1. amorphous InGaZnO4 (cooled at 270 K/ps), O atom (neighbours Ga at 1.83 Å (which has 4 O), Ga at 1.93 Å (5 O), Ga at 2.08 Å (5 O)), defect-free, quenched sample 5: HSE06 ΔSCF on r2SCAN geometries (remark: not checked against measurements; a learned potential made the glass) O 1s XPS binding energy shift vs. the mean over O atoms in the defect-free film 0.27 eV